Computed values

[r2SCAN] CaNiPN, slab model of the (100) surface, slab thickness of about 7 Å, surface indexed in the ordered cell: density of states within about 0.2 eV of the Fermi level = 0.410 states/eV per atom